Compound & Space group & Method & Enthalpy of formation [eV/atom] & experiment \\
\hline
O6 Si1 Sr1 Te1 & P312 & r²SCAN & -2.3 & - \\
double perovskite Ba2NiMoO6 & Fm-3m & r2SCAN+U & -2.5 & - \\
Be1 Li1 P1 & P4/nmm & HSE & -0.7 & - \\
Ni6 Sn1 Te2 & I4mm & r²SCAN & -0.1 & - \\
wulfenite (PbMoO4) & - & HSE & -1.8 & formation enthalpy = -1051.9 kJ/mol (wulfenite, 298.15 K) \\
Ca1 Co2 Si3 & I4/mmm & r²SCAN & -0.4 & - \\
Ca1 Sb2 Te4 & R-3m & r²SCAN & -0.6 & - \\
In1 N1 Y3 & Pm-3m & r²SCAN & -1.2 & - \\
FeB2 & Pnma & r²SCAN & -0.1 & - \\
Cs1 Tl4 Zn1 & Cmcm & r²SCAN & 0.0 & - \\
Al1 Gd2 Ru3 & R-3m & r²SCAN & -0.4 & - \\
Ba2CeMnO5 & Cmc21 & r2SCAN+U & -3.0 & - \\
Be1 Cd1 P4 Si2 & I-42m & r2SCAN+rVV10 & -0.3 & - \\
Cl4 Rb2 Te1 & P4/mmm & r2SCAN+rVV10 & -1.6 & - \\
K3BiAs6Se12 & P-3 & r2SCAN+rVV10 & -0.5 & - \\
Ag16 B15 Lu1 Se32 & I-4 & r2SCANh & -0.2 & - \\